hexagonal Pd2Si(10-10) surface, 16.7 Å thick by PBEsol => electron work function 4.7 eV [measured: Pd2Si (P-62m): work function 5.1 eV]
ordered Ta0.5Nb0.5C(110) surface (space group P4/mmm, No. 123), 8.9 Å thick by PBEsol => electron work function 3.7 eV
LiFeP(100) surface (space group P4/nmm, No. 129), 5.5 Å thick by r2SCAN+rVV10 (remark: doubtful) => electron work function 4.4 eV
GeSn2N4 (space group P21/m), (010) surface, 5.0 Å film by r2SCAN+D3(BJ) => electron work function 5.8 eV
rock salt InN(001) surface, 11.8 Å thick by PBE+SOC => electron work function 4.2 eV
Au, (111) slab, roughly 7 Å in thickness, outermost Au sites occupied by Pt by MS2 (remark: doubtful) => electron work function 5.9 eV
rock salt ScS(110) surface (space group Fm-3m, No. 225), 7.3 Å thick by PBEsol => electron work function 3.2 eV
MnCoPtNi, (110) slab, around 8 Å in thickness, indices relative to the ordered structure's axes, outermost Mn exchanged for Cu by AM05 => electron work function 4.9 eV
Hf2TiC2O(110) surface (space group I4/mmm, No. 139), 4.5 Å thick by WC => electron work function 2.6 eV
marcasite-type RuSb2 (space group Pnnm), (100) surface, 12.0 Å film by PBE => electron work function 4.5 eV
TiNbSi2(100) surface (space group Immm, No. 71), 5.4 Å thick by PW91 => electron work function 3.8 eV
LaCo2As2(101) surface (space group I4/mmm, No. 139), 3.8 Å thick by rSCAN (remark: doubtful) => electron work function 4.5 eV
Nb2Cr2CN(010) surface (space group P21/m, No. 11), 7.6 Å thick by PBEsol (remark: doubtful) => electron work function 4.0 eV
Nb2W2MoS10 (space group Cm, No. 8), 2D sheet, 2-layer-thick film by r2SCAN+D3(BJ) => electron work function 6.0 eV
Fe2CoPt (space group Cmcm), (001) surface, 4.1 Å film by r2SCAN => electron work function 4.8 eV
Nb2VSi6(001) surface (space group C222, No. 21), 6.5 Å thick by r2SCAN => electron work function 3.9 eV
ordered Sc0.8Al0.2N(100) surface (space group C2/m, No. 12), 18.0 Å thick by r2SCAN => electron work function 3.2 eV
1T-PtSSe, 2D sheet, 3-layer-thick film by LDA (remark: doubtful) => electron work function 4.4 eV
VOCl, sheet by LDA => electron work function 5.1 eV
PdAu, (11-20) slab, ~8 Å thick by LDA => electron work function 5.5 eV
Pt2AuAg(010) surface (space group C2/m, No. 12), 7.0 Å thick by LDA => electron work function 5.1 eV
TaNbN2, (010) film, about 12 Å thick (on the ordered crystal's own axes), with C for the outermost N by PBE => electron work function 4.5 eV
Cu2Sb, (100) slab, roughly 8 Å in thickness, outermost Cu sites occupied by Au by r2SCAN => electron work function 4.6 eV
CdI2-type CoO2, 2D sheet, 1 monolayer by LDA => electron work function 8.0 eV